[DFT-r2SCAN] CaY2Sc (R3m): site moments (Ca) = -0.07 μB
[DFT-r2SCAN] KNiOs2O8 (C2/m), 189Os Mössbauer spectroscopy: isomer shift against a source of ¹⁸⁹Ir (Os) = -1.67 mm/s
[DFT-r2SCAN] Ag3Zn2In (Pmmn): volume = 17.2 Å³ per atom
[DFT-r2SCAN] Rh2CuAl4 (P4/mmm): wavelength (dip in reflectance) = 450 nm, reflectance (dip in reflectance) = 32 %
[DFT-r2SCAN] SrMgAg2Ga (Imm2): resistivity times mean free path along worst axis = 14.0 ×10⁻¹⁶ Ω m²
[r²SCAN+rVV10] BiNi2Se2 (P63/mmc): nearest neighbours (Ni–Se) = 2.39 Å, nearest neighbours (Bi–Ni) = 2.66 Å
[r²SCAN with spin–orbit coupling] Ra2NH (P-3m1): valence spin splitting = 0.00 meV, valence spin splitting coefficient α = 0.00 eV Å, conduction spin splitting = 0.00 meV, conduction spin splitting coefficient α = 0.00 eV Å
[r²SCAN+U] CsCeMnO3 (Cmcm): energy above hull = 66 meV/atom, density = 5.11 g/cm³